First-principles data

When CaYNi4 in Immm is calculated with r²SCAN (remark: the magnetic order is undecided), the net magnetic moment is 0.00 μB per atom.

When rhombohedral Ge4 S1 Te3 in R3m, rhombohedral is calculated with r²SCAN+D4, the net magnetic moment is 0.00 μB per atom.

When tetragonal Bi3 Nd4 Te1 in I4/mmm, tetragonal is calculated with r²SCAN+rVV10 (remark: 4f moments left out), the net magnetic moment is 0.00 μB per atom.

We ran r²SCAN on tetragonal Au3 N9 Ti10 in P4mm, tetragonal and found that its net magnetic moment is 0.00 μB per atom.

We ran r²SCAN+rVV10 on monoclinic Os1 Ru1 S4 in P21/c, monoclinic and found that its net magnetic moment is 0.00 μB per atom.

When monoclinic Bi7 Gd1 In8 S24 in Cm, monoclinic is calculated with r²SCAN+rVV10 (remark: the magnetic order is undecided), the net magnetic moment is 0.17 μB per atom.

We ran r²SCAN on Na2SiTe3 in P42/mcm and found that its net magnetic moment is 0.00 μB per atom.

We ran HSEsol on tetragonal Ca1 Cu2 O4 in I41/a, tetragonal and found that its net magnetic moment is 0.00 μB per atom.

We ran r²SCAN+rVV10 on rhombohedral Cs1 N5 Zr4 in R3m, rhombohedral and found that its net magnetic moment is 0.00 μB per atom.

When CuAu in Cmmm is calculated with r²SCAN, the net magnetic moment is 0.00 μB per atom.

We ran r²SCAN on Mo6Zn3GaN2 in R32 and found that its net magnetic moment is 0.00 μB per atom.

We ran r²SCAN on tetragonal As1 Se1 Si2 Ta1 Zr1 in P4/nmm, tetragonal and found that its net magnetic moment is 0.00 μB per atom.

We ran r²SCAN on Y3Sc3MoSb2 in P-62m and found that its net magnetic moment is 0.02 μB per atom.

We ran r²SCAN on CaCo2Si2 in P4/nmm and found that its net magnetic moment is 0.00 μB per atom.

When orthorhombic N2 O3 Y4 in Cmcm, orthorhombic is calculated with r²SCAN, the net magnetic moment is 0.00 μB per atom.

When Sr3SnS4 in I-43m is calculated with r²SCAN, the net magnetic moment is 0.00 μB per atom.

When monoclinic Cu12 Ge5 Po1 Se24 Zn6 in C2, monoclinic is calculated with HSE06, the net magnetic moment is 0.00 μB per atom.

We ran r²SCAN on hexagonal N1 Ti2 Tl2 in P63/mmc, hexagonal and found that its net magnetic moment is 0.00 μB per atom.

We ran r²SCAN on monoclinic La5 S5 Se2 in C2/m, monoclinic and found that its net magnetic moment is 0.00 μB per atom.

We ran r²SCAN on orthorhombic Bi1 K3 Se4 in Pnma, orthorhombic and found that its net magnetic moment is 0.00 μB per atom.

We ran r²SCAN+rVV10 on Cd4(BH4)I7 in P3m1 and found that its net magnetic moment is 0.00 μB per atom.

We ran r²SCAN+U on Rb2Ba4Mn5TeO18 in R-3m and found that its net magnetic moment is 0.00 μB per atom.

We ran r²SCAN on trigonal Au2 C1 Ti2 in P-3m1, trigonal and found that its net magnetic moment is 0.00 μB per atom.

We ran r²SCAN on orthorhombic Ag1 Rb1 S2 Se1 Zr1 in Cmcm, orthorhombic and found that its net magnetic moment is 0.00 μB per atom.

We ran HSE06 on trigonal Ga5 In3 N2 O9 in P3m1, trigonal and found that its net magnetic moment is 0.00 μB per atom.

When ScCu4As2 in P42/mnm is calculated with r²SCAN, the net magnetic moment is 0.00 μB per atom.

We ran r²SCAN on orthorhombic B1 Si5 W3 in Cmcm, orthorhombic and found that its net magnetic moment is 0.00 μB per atom.

We ran r²SCAN+rVV10 on rhombohedral Ga6 Ge1 Rb1 in R-3m, rhombohedral and found that its net magnetic moment is 0.00 μB per atom.

When hexagonal B3 Hf2 Pb1 in P-6m2, hexagonal is calculated with r²SCAN, the net magnetic moment is 0.00 μB per atom.

We ran r²SCAN on trigonal Cd1 O4 Zn3 in P3m1, trigonal and found that its net magnetic moment is 0.00 μB per atom.

When tetragonal Al4 C4 Th1 in I4, tetragonal is calculated with r²SCAN, the net magnetic moment is 0.00 μB per atom.

When tetragonal Co1 O4 V1 in I41md, tetragonal is calculated with r²SCAN+U, the net magnetic moment is 0.00 μB per atom.